1. subsurface N interstitial at the Si-terminated (112) surface of tetragonal WSi2, N coverage 9.7 atoms/nm² (8 per cell), most weakly bound atom at its most stable subsurface site within 2.15 Å of the surface, the rest staying adsorbed: r²SCAN+rVV10 on rescaled rev-vdW-DF2 geometries (remark: the same calculation in rev-vdW-DF2 missed its lab check on pure metals; the layer reconstructs the surface, and other reconstructions may be lower; reference state: metastable, as a structure with one of the layer's atoms under the surface lies lower) energy difference ΔE with respect to N at the surface adsorption site 0.35 eV